Computed values

rev-vdW-DF2 gives 2H-WSe2 in P63/mmc an electron effective mass m* of 0.50 mₑ.
SCAN gives HfGeSi4C6 in P3m1 (1 + 1 superlattice) an electron effective mass m* of 0.83 mₑ.
DFT (PBEsol) gives Al2GaInP4 in Pm, no. 6 (3 + 3 superlattice) an electron effective mass m* of 0.37 mₑ.
GLLB-SC gives Mg2N2Sr in P-3m1, no. 164 an electron effective mass m* of 0.25 mₑ.
DFT (r2SCAN) predicts that ordered Sc0.5In0.5N in P3m1, no. 156 (3 + 3 superlattice) has an electron effective mass m* of 0.21 mₑ.
DFT (PBEsol) gives GaIn2O6Sc in P-6m2, no. 187 (1 + 1 superlattice) an electron effective mass m* of 0.24 mₑ.
optB88-vdW predicts that ScY2GaN4 in R-3m has an electron effective mass m* of 0.32 mₑ.
DFT (PBEsol) predicts that CuAu-ordered GaP0.5As0.5 has an electron effective mass m* of 0.07 mₑ.
DFT (LDA) gives Al2AsGa2P2Sb in Pm, no. 6 (remark: doubtful: the gap is so narrow that the bands may be inverted) an electron effective mass m* of 0.15 mₑ.
BLYP gives InPSZn in R3m, no. 160 an electron effective mass m* of 0.07 mₑ.
PBE+D3 gives Ba2Sr2TeSe3 in P4/mmm (1 + 1 superlattice) an electron effective mass m* of 0.39 mₑ.
DFT (PBEsol) gives SnPtS4 in C2/m an electron effective mass m* of 0.41 mₑ.
optB88-vdW predicts that GaIn2N4Sc in R-3m, no. 166 has an electron effective mass m* of 0.28 mₑ.
r2SCAN+rVV10 gives BiNaTe2 in I4_1/amd, no. 141 an electron effective mass m* of 0.07 mₑ.
DFT (PBEsol) predicts that tungsten disulfide in P6_3/mmc, no. 194 has an electron effective mass m* of 0.48 mₑ.
DFT (PBEsol) predicts that CsCuS2 in Cmcm, no. 63 has an electron effective mass m* of 0.95 mₑ.
DFT (LDA) predicts that rock salt barium selenide in Fm-3m, no. 225 has an electron effective mass m* of 0.39 mₑ.
DFT (PBE) gives Cl6KTeTl in F-43m, no. 216 (1 + 1 superlattice) an electron effective mass m* of 0.45 mₑ.
GLLB-SC predicts that AlAsGaP in Pmm2, no. 25 (3 + 3 superlattice) has an electron effective mass m* of 0.32 mₑ.
DFT (PBEsol) predicts that Ba2BrClF2 in P4mm, no. 99 (1 + 1 superlattice) has an electron effective mass m* of 0.53 mₑ.
DFT (PBEsol) gives CdPb3Se4 in R-3m, no. 166 an electron effective mass m* of 0.12 mₑ.
DFT (LDA) predicts that CsKSn2P2 in P3m1 (1 + 1 superlattice) has an electron effective mass m* of 0.15 mₑ.
DFT (PBEsol) predicts that AlGaLa2O6 in P4/mmm, no. 123 (1 + 1 superlattice) has an electron effective mass m* of 0.54 mₑ.
PW91 gives Ca4P2O in I4/mmm an electron effective mass m* of 0.27 mₑ.
DFT (PBE) predicts that TiSnSe4 in I-4 (1 + 1 superlattice) has an electron effective mass m* of 0.63 mₑ.
DFT (LDA) predicts that SiGeN2O in Cm (2 + 2 superlattice) has an electron effective mass m* of 0.46 mₑ.
DFT (PBEsol) gives CaCdCl2H2O2 in P3m1, no. 156 (1 + 1 superlattice) an electron effective mass m* of 0.44 mₑ.
DFT (PBEsol) gives Zn4S2TeSe in P-4m2 (3 + 3 superlattice) an electron effective mass m* of 0.13 mₑ.
PBE+D3(BJ) predicts that SSeTe2Zn4 in P3m1, no. 156 (1 + 1 superlattice) has an electron effective mass m* of 0.11 mₑ.
DFT (PBE) predicts that Ag2LaO4Sc in P2/m, no. 10 (1 + 1 superlattice) has an electron effective mass m* of 0.68 mₑ.
DFT (r2SCAN) predicts that LaBiTe2F2 in P3m1 (2 + 2 superlattice) has an electron effective mass m* of 0.61 mₑ.
BLYP predicts that tetragonal potassium niobate (remark: doubtful) has an electron effective mass m* of 0.43 mₑ.